Calculated properties

orthorhombic tridymite (silicon(IV) oxide) [No. 20], +1.5% biaxial strain in the (001) plane | non-SCC DFTB (tight binding) | energy relative to the unstrained cell: 1.475 meV/atom | mean in-plane stress, positive in tension: 1.136 GPa